{"formula": "FeC6N2H4Br2", "sg": "Pmc21, orthorhombic", "xc": "r2SCAN+rVV10", "electron effective mass along [001] [m0]": 2.3, "a-axis electron effective mass [m0]": 3.6, "electron m* (∥ b) [m0]": 11}
{"formula": "PdIrSbO6", "sg": "P-31c, trigonal", "xc": "r2SCAN meta-GGA", "magnitude of e²qQ/h at the O site [MHz]": 7.00, "highest NQR transition frequency for O [MHz]": 2.10}
{"formula": "AgZn3", "sg": "Pmmn, orthorhombic", "xc": "r2SCAN meta-GGA", "electronic density of states at the Fermi level N(EF) [per eV per atom]": 0.21}
{"formula": "V7Fe6", "sg": "R-3m", "xc": "r2SCAN meta-GGA", "normalized volume derivative of the magnetic moment, (V/M)(dM/dV)": 2.65, "bulk modulus [GPa]": 180}
{"formula": "Sr2CuUO6", "sg": "C2/m, monoclinic", "xc": "r2SCAN meta-GGA", "formation energy per atom [eV per atom]": -2.83}
{"formula": "KPaTiO5", "sg": "C2/c, monoclinic", "xc": "r2SCAN meta-GGA", "me* at 7° from c [m0]": 47}
{"formula": "Ag4Au5Zn", "sg": "P4/mmm, tetragonal", "xc": "r2SCAN meta-GGA", "lightness (L*)": 92, "redness (a*)": 0.00, "b* (CIELAB color)": 21, "metric chroma C*ab": 21}
{"formula": "NbNiRuGa", "sg": "I-4m2, tetragonal", "xc": "r2SCAN meta-GGA", "interband imaginary permittivity ε″ at 3 eV": 20, "interband imaginary permittivity ε″ at 5 eV": 12}
{"formula": "K2SnO3", "sg": "Pnma, orthorhombic", "xc": "r2SCAN meta-GGA", "K 3p orbital occupancy per atom": 6.0, "barycentre of the filled part of the K 3p band referenced to the valence band edge Ev [eV]": -12.01, "Sn 5s orbital occupancy per atom": 0.7, "barycentre of the filled part of the Sn 5s band referenced to the valence band edge Ev [eV]": -5.50, "Sn 5p orbital occupancy per atom": 1.0, "barycentre of the filled part of the Sn 5p band referenced to the valence band edge Ev [eV]": -2.78}
{"formula": "FeNiRh", "sg": "Imm2, orthorhombic", "xc": "r2SCAN meta-GGA", "interband imaginary permittivity ε″ at 3 eV": 19, "interband imaginary permittivity ε″ at 5 eV": 6.1}
{"formula": "UNi2", "sg": "P63/mmc, hexagonal", "xc": "r2SCAN meta-GGA", "modulus of elasticity in shear [GPa]": 59.1, "Young's modulus [GPa]": 156, "Poisson's ratio (μ)": 0.32, "mass per unit volume [g/cc]": 13.8, "bulk modulus [GPa]": 147, "elastic anisotropy index Aᵁ": 0.08, "experimental value": "density = 13.46 g/cm³ (C14)"}
{"formula": "YMgCo", "sg": "Cmcm", "xc": "r2SCAN meta-GGA", "remark": "metallic, and in good metals electrons carry most of the heat", "Pugh's ductility index (B/G)": 1.91, "P-wave velocity VP [km s⁻¹]": 4.57, "transverse sound velocity [km s⁻¹]": 2.54, "mean sound speed [km s⁻¹]": 2.83, "Debye temperature TD [K]": 300, "κph,min [W/m-K]": 0.68}
{"formula": "SrPuV2O8", "sg": "I-4m2", "xc": "r2SCAN meta-GGA", "Js [T]": 0.27}
{"formula": "LiYb3Cd2", "sg": "P-3m1", "xc": "r2SCAN meta-GGA", "average imaginary part of the interband relative permittivity (800–2500 nm)": 35}
{"formula": "Hf5Ge3P", "sg": "P63/mcm", "xc": "r2SCAN meta-GGA", "shortest Hf–P bond length [angstrom]": 2.56, "shortest Hf–Ge bond length [angstrom]": 2.76, "shortest Hf–Hf bond length [angstrom]": 2.85}
{"formula": "VCrIrPt", "sg": "Pmmm, orthorhombic", "xc": "r2SCAN meta-GGA", "shortest Cr–Pt bond length [angstrom]": 2.67, "shortest V–Ir bond length [angstrom]": 2.67}
{"formula": "Y2Au5Zn5", "sg": "Pmmm, orthorhombic", "xc": "r2SCAN meta-GGA", "average volume per atom [Å3/atom]": 18.2}
{"formula": "BiCu2InSe4", "sg": "I-42m, tetragonal", "xc": "r2SCAN+rVV10", "remark": "elastically unstable", "elastic constant C11 [GPa]": 67.1, "elastic constant C12 [GPa]": 55.3, "elastic constant C13 [GPa]": 52.6, "elastic constant C33 [GPa]": 70.4, "elastic constant C44 [GPa]": -12.5, "elastic constant C66 [GPa]": 14.1}
{"formula": "chlorothionite K2Cu(SO4)Cl2", "xc": "r2SCAN meta-GGA", "formation energy per atom [eV per atom]": -1.68}
{"formula": "Ca8Ag2Ga", "sg": "C2/m, monoclinic", "xc": "r2SCAN meta-GGA", "Vzz(Ag) [×10²¹ V/m²]": 1.75, "electric field gradient asymmetry η at the silver nucleus": 0.21, "Vzz(Ga) [×10²¹ V/m²]": 3.35, "electric field gradient asymmetry η at the gallium nucleus": 0.41, "magnitude of e²qQ/h at the Ga site [MHz]": 13.9, "highest NQR transition frequency for Ga [MHz]": 7.13}
{"formula": "Y4CoAt5", "sg": "C2/m, monoclinic", "xc": "r2SCAN+rVV10", "net magnetic moment μ [μB per atom]": 0.00}
{"formula": "RbCeSn2Br8", "sg": "P-1, triclinic", "xc": "r2SCAN+U", "average volume per atom [Å3/atom]": 39.0}
{"formula": "Sr5Mg2In", "sg": "Pbam, orthorhombic", "xc": "r2SCAN meta-GGA", "average volume per atom [Å3/atom]": 40.5}
{"formula": "Sc2GeP", "sg": "Cmcm", "xc": "r2SCAN meta-GGA", "elastic constant C44 [GPa]": 43.1, "elastic constant C55 [GPa]": 98.5, "elastic constant C66 [GPa]": 57.8}